Simulation summary

HSE06 gives LaAlTeO6 in P312 a computed Eg of 5.62 eV.

HSE06 gives Tl2Si2O5 in Fm-3m a computed Eg of 4.03 eV.

HSE06 gives Tl8Al6Si6O24ClF in P23 a computed Eg of 4.72 eV.

r2SCAN+D4 predicts that HgSe (mercury selenide) in C2/c has a computed Eg of 1.25 eV. Measurements on HgSe (F-43m) find a band gap of 0.0 eV (zero-gap material).

r2SCAN gives SmMg3Bi in P4/nmm (remark: 4f levels left out) a computed Eg of 0.00 eV.

HSE06 gives Mg6Cr2S9 in P-31m a computed Eg of 2.39 eV.

HSE06 predicts that Ag2MgF8 in P21/c has a computed Eg of 3.40 eV.

r2SCAN gives NaPd3Se4 in Pm-3n a computed Eg of 0.00 eV.

HSE06 predicts that Tb4Hf3O12 in P-1 (remark: 4f levels left out) has a computed Eg of 6.01 eV.

r2SCAN+rVV10 gives Ag3AuGa4Te8 in P-4 a computed Eg of 0.51 eV.

HSE06 gives ScAl9N10 in P3m1 a computed Eg of 4.24 eV.

HSE06+D3 gives orthorhombic silver nitrate a computed Eg of 3.86 eV.

HSE06 predicts that HfTa2TeO10 in I-4m2 has a computed Eg of 1.84 eV.

HSE06 predicts that CaSn4Te5 in P4/nmm has a computed Eg of 0.49 eV.

HSE06 predicts that RbIrNbO6 in Cm has a computed Eg of 1.46 eV.

HSE06 gives Y2W3O12 (yttrium tungstate) in P21/c a computed Eg of 5.22 eV.